Computed values

compound; space group; system; theory; density of states at the Fermi level [states/eV per atom]
monoclinic AuSbS2; C2/m; under 1 GPa; SCAN; 0.212